Computed values

Q: What does rev-vdW-DF2//r2SCAN+rVV10 give for the etch step (*O)2SiF2 + CF2(g) → (*O)SiF2-CF2-*O (CF2 inserting into the Si-O back bond; once the site has reacted with 1 HF) on amorphous SiO2 with 4.1 F per nm² (at a site with one Si that starts bonded to F at 1.56, F at 1.57, O at 1.60 and O at 1.60 Å, whose 1.60 Å bond breaks, 1.45 nm² cell) (remark: r2SCAN+rVV10 missed its lab check on barriers; one patch of a glass that a learned potential made; one site of one small amorphous model; the surface is metastable, as it has a lower form)?
A: The activation energy from the adsorbed state is 0.48 eV, the relative TS energy (separated reactants = 0) is 0.27 eV, the back-reaction barrier is 1.07 eV and the effective barrier (largest energy rise from an earlier to a later state along the pathway) is 0.48 eV.

Task: estimate the r2SCAN+rVV10 result for the reaction SiH2Cl* → SiH2* + Cl* (decomposition of an adsorbed fragment; the group's Cl moves to a surface Si atom that is three or more bonds from its site, and its Si atom bonds to a surface Si atom that is two bonds from its site) at the two atoms of one dimer (Si-SiH2Cl and Ge-Cl) on otherwise unpassivated Si(001)-(2×1) (2.36 nm² cell) (remark: this method missed its lab check on barriers; a state with two lone dangling bonds may have a lower, spin-polarized form; the reference surface relaxed to a lower form).
Answer: activation barrier 0.56 eV and reverse barrier height E<sub>b</sub>,rev 1.15 eV

Task: estimate the HSE06-D3(BJ)//r2SCAN+rVV10 result for the reaction F* + H* → HF(g) (recombinative desorption) at two bonded surface atoms (Ge-F and Ge-H) on otherwise H-covered Ge(110) (1.36 nm² cell) (remark: r2SCAN+rVV10 missed its lab check on barriers).
Answer: activation barrier 2.16 eV and reverse barrier from the adsorbed products 0.81 eV